First-principles data

## monoclinic Y6FeNi [P2_1/m]
DFT-r2SCAN results
density: 5.00 g/cc
energy relative to the most stable decomposition products: 71 meV atom⁻¹
E_coh: 4.29 eV/atom
D(EF): 0.93 per eV per atom

## MgB50C2 [P-4]
DFT-r2SCAN results
density: 2.52 g/cc
E_coh: 6.21 eV/atom

## rhombohedral MgB2N2 [R-3m]
DFT-HSE06 results
theoretical smallest direct band-gap energy Eg,dir: 5.58 eV

## La2Ge2VN5 [C2]
DFT-r2SCAN results
density: 5.91 g/cc
energy relative to the most stable decomposition products: 237 meV atom⁻¹
E_coh: 5.27 eV/atom